Computed values

According to SCAN, Fe₂GaC (iron gallium carbide) (P6₃/mmc) (remark: not the ground state) has an electronic DOS in a window of about ±0.2 eV centered on the Fermi energy of 0.611 states/eV per atom, a near-EF spin polarization of -53.76 % and a highest spin magnetic moment among all atomic sites of 1.629 μ_B.
At the LDA level, the V-W compound VW₂ (P2₁/m) shows an electronic DOS in a window of about ±0.2 eV centered on the Fermi energy of 0.592 states/eV per atom.
According to MS-B86bl, the Ta-Co-Ni compound TaCoNi₂ (I4/mmm) has an electronic DOS in a window of about ±0.2 eV centered on the Fermi energy of 1.249 states/eV per atom and a Fermi velocity averaged over the Fermi surface of 1.466 10⁵ m/s.
At the BEEF-vdW level, the Co-Ag compound Co₄Ag (R3̄m) shows an electronic DOS in a window of about ±0.2 eV centered on the Fermi energy of 0.921 states/eV per atom, a near-EF spin polarization of -69.59 % and a highest spin magnetic moment among all atomic sites of 1.700 μ_B.
According to WC, ScSbS (P4/nmm) ([001] axis strained uniaxially by +4.5%) has an electronic DOS in a window of about ±0.2 eV centered on the Fermi energy of 0.140 states/eV per atom.
According to PBEsol, Ba₂CuO₂Cl₂ (I4/mmm) has an electronic DOS in a window of about ±0.2 eV centered on the Fermi energy of 0.130 states/eV per atom.
According to r²SCAN, Ru₂Si₃ (ruthenium sesquisilicide) (P3̄m1) has an electronic DOS in a window of about ±0.2 eV centered on the Fermi energy of 0.499 states/eV per atom.
At the SOGGA level, HfTa2CrC4 (C2/m) shows an electronic DOS in a window of about ±0.2 eV centered on the Fermi energy of 0.284 states/eV per atom, a near-EF spin polarization of -5.77 % and a highest spin magnetic moment among all atomic sites of 2.129 μ_B.
According to vdW-DF2, ZrTa₃Pt₂Ge₄ (zirconium tantalum platinum germanide) (Cm) ([001] axis strained uniaxially by +1%) has an electronic DOS in a window of about ±0.2 eV centered on the Fermi energy of 0.377 states/eV per atom.
According to LDA, MoW2Al6 (C222) (at 6 GPa) has an electronic DOS in a window of about ±0.2 eV centered on the Fermi energy of 0.692 states/eV per atom.
At the r²SCAN+SOC level, the Pd-Mn-Ga compound Pd₂MnGa (Fm3̄m) shows an electronic DOS in a window of about ±0.2 eV centered on the Fermi energy of 0.426 states/eV per atom, a highest spin magnetic moment among all atomic sites of 4.064 μ_B and a maximum absolute m_orb over all atomic sites of 0.009 μ_B.
According to HSE06, zeta′-Au₅Sn ((0001) biaxial strain, ε = -1.5%) (remark: doubtful: the k-mesh, or the interpolation on it, may be too coarse) has an electronic DOS in a window of about ±0.2 eV centered on the Fermi energy of 0.191 states/eV per atom and an E_strain of 4.563 meV per atom.